Computed values

Calculations on the initial uptake of MoCl5 after the inhibitor pyridine (100 Pa; a layer with a one-molecule gap in each cell wherever it stays) on bare Mo(110) versus amorphous Ta2O5 with 4.7 OH per nm² (precursor at 10 Pa) with transition-state theory on optB88-vdW//r2SCAN+rVV10 (no better than guessing on published processes) (remark: r2SCAN+rVV10 missed its lab check on sticking probabilities; first steps on ideal surfaces, not a film's selectivity; one patch of a glass that a learned potential made; the limits are for a further step that takes 1 s or no time; the slab has a lower form; this approach missed its lab check on selectivity; uptake on Mo(110) may be too high; uptake on Ta2O5 may be too high) yield a minimum log10 ratio of the uptake rate on Mo(110) to that on Ta$_2$O$_5$ at 550 °C of -2.6 and an upper end of the range of log10(rate on Mo(110) / rate on Ta$_2$O$_5$) for uptake at 550 °C of 0.0.